First-principles data

DFT-r2SCAN predicts that Ni8Co2Fe (#12) has a volumetric mass density of 9.10 g/cm^3, an E_hull (compound itself excluded from the hull) of 19 meV atom⁻¹, an atomization energy per atom of 4.71 eV atom⁻¹ and a density of states at the Fermi level of 0.79 per eV per atom.
r2SCAN+rVV10 gives CuGa2AsTe2 (I-4m2) a volumetric mass density of 5.82 g/cm^3, an E_hull (compound itself excluded from the hull) of 17 meV atom⁻¹ and an atomization energy per atom of 3.39 eV atom⁻¹.
DFT-r2SCAN predicts that ZnCu3Mg2 (#194) has a volumetric mass density of 5.86 g/cm^3, an E_hull (compound itself excluded from the hull) of -3 meV atom⁻¹, an atomization energy per atom of 2.94 eV atom⁻¹ and a density of states at the Fermi level of 0.34 per eV per atom.
DFT-r2SCAN gives HfSc (#51) a volumetric mass density of 8.03 g/cm^3, an E_hull (compound itself excluded from the hull) of 53 meV atom⁻¹, an atomization energy per atom of 5.17 eV atom⁻¹ and a density of states at the Fermi level of 1.28 per eV per atom.
DFT-r2SCAN predicts that SnHf3 (#139) has a volumetric mass density of 12.52 g/cm^3, an E_hull (compound itself excluded from the hull) of 16 meV atom⁻¹, an atomization energy per atom of 5.90 eV atom⁻¹ and a density of states at the Fermi level of 0.56 per eV per atom.
r2SCAN+rVV10 gives BaSbF5 (Pbcm) a volumetric mass density of 4.95 g/cm^3, an E_hull (compound itself excluded from the hull) of -67 meV atom⁻¹ and an atomization energy per atom of 4.66 eV atom⁻¹.
DFT-r2SCAN predicts that HfZrSb (I4/mmm) has a volumetric mass density of 9.71 g/cm^3, an E_hull (compound itself excluded from the hull) of -5 meV atom⁻¹, an atomization energy per atom of 5.52 eV atom⁻¹ and a density of states at the Fermi level of 0.57 per eV per atom.
r2SCAN+rVV10 gives Hf3NaS6 (#12) a volumetric mass density of 5.50 g/cm^3, an E_hull (compound itself excluded from the hull) of -7 meV atom⁻¹, an atomization energy per atom of 5.76 eV atom⁻¹ and a density of states at the Fermi level of 0.31 per eV per atom.
DFT-r2SCAN gives laurionite (PbOHCl) a volumetric mass density of 6.12 g/cm^3, an E_hull (compound itself excluded from the hull) of -24 meV atom⁻¹ and an atomization energy per atom of 3.61 eV atom⁻¹. In experiments on it, the density is 6.24 g/cm³ (laurionite, artificial crystals).
r2SCAN+rVV10 gives NaPd2In3 (P6/mmm) a volumetric mass density of 7.21 g/cm^3, an atomization energy per atom of 3.34 eV atom⁻¹ and a density of states at the Fermi level of 0.343 per eV per atom.
r2SCAN+rVV10 gives NiAs-type TiSb a volumetric mass density of 6.44 g/cm^3, an E_hull (compound itself excluded from the hull) of -37 meV atom⁻¹, an atomization energy per atom of 4.41 eV atom⁻¹ and a density of states at the Fermi level of 0.76 per eV per atom.
DFT-PBEsol gives Bi2Ru2O7 (Fd-3m) a volumetric mass density of 9.03 g/cm^3, an E_hull (compound itself excluded from the hull) of -6 meV atom⁻¹ and a density of states at the Fermi level of 0.16 per eV per atom.